DFT results

formula & symmetry & case & functional & E$_g$ (r2SCAN+U, 4f electrons included) [eV] \\
\hline
GdAlO3 perovskite & Pnma & U: 5, valence: 3 & r2SCAN+U, with Gd³⁺ and U = 5 eV & 5.44 \\
Pr3CBr5 & C2/m & U: 5, valence: 3 & r2SCAN+U, with Pr³⁺ and U = 5 eV & 2.09 \\